Computed values

Task: estimate the r2SCAN+rVV10 result for one Zr atom on free-standing monolayer 1T-ZrS2 with one S vacancy in the upper face (where it lands from below).
Answer: Bader charge on the Zr atom 1.22 e, Hirshfeld magnetic moment of Zr 0.00 Bohr magnetons, total magnetic moment 0.0 Bohr magnetons, closest Zr–S distance 2.43 Å and shortest Zr-Zr distance 3.11 Å

Q: What does r2SCAN on r2SCAN+rVV10 geometries give for a surface Zr atom (bonded to 6 O; 1.3 Å below the adsorbate-free surface's top heavy atom) beside intact adsorbed AlMe2Cl on hydroxylated monoclinic ZrO2(-111), with 4.5 bridging OH per nm² (coverage 0.75 per nm²) (remark: partly dissociated, with a bond stretched by over 18%; a bond of the surface opens)?
A: The ground-state q_Bader(Zr) is 2.65 e and the Bader atomic charge q(Zr) in the core-hole final state, hole charge counted is 2.67 e.

Q: What does r²SCAN give for a Zr dopant on an Al site (Zr_Al) in IrAl in Pm-3m (remark: a structure wasn't relaxed in its final electronic state)?
A: The Bader charge on Zr is 1.78 e, the Zr site moment, m(Zr) is 0 Bohr magnetons, the relaxation volume ΔV_rel is 10.5 Å3, the nearest Zr–Ir separation is 2.66 Å and the nearest Zr–Al separation is 3.02 Å.